Computed values

With HISS, we obtain for Al1 Ca1 Ga2 Zn1 (I-4m2) (+1.5% biaxial strain in the (001) plane) (remark: without LO-TO splitting) a highest Γ-point phonon frequency of 273 1/cm. Calculations on Nb1 Pt6 Ti1 (P4/mmm) with DFT (PBEsol) yield a volume per atom of 15.1 Å^3/atom. With r2SCAN+rVV10, we obtain for Co2 Mn1 Sn1 (Fm-3m) a calculated band gap of 0.00 eV. With vdW-DF3-opt2, we obtain for La1 Mg2 Sr1 (P4/mmm) a heat of formation of -0.08 eV/atom.